Calculated properties

PBEsol run on ordered Hf0.5Zr0.25Ti0.25O2 (Pmm2) finished: computed band gap = 2.31 eV
HSEsol run on Ti2PbSrO6 (Pmm2), +3% shear strain between [001] and [100] finished: computed minimum vertical band gap = 3.552 eV